Simulation summary

| Crystal | Space group | Theory | Remark | Result |
|---|---|---|---|---|
| BeZnGe2As4 | P-42c | py-sc-fermi, on r²SCAN's energies with HSE06's band edges | or more | log10 of the dissolved acceptor atoms per cm³ 20.8 |
| double perovskite Ca2CoTaO6 | - | r²SCAN | - | density 6.28 g/cm³; energy above competing phases 20 meV/atom; cohesive energy 6.19 eV/atom |